Q: What does DFT-HSE06 give for Mg2TeS (R3m, no. 160)?
A: The calculated min. direct gap is 2.35 eV and the calculated band-gap energy (incl. SOC) is 2.05 eV.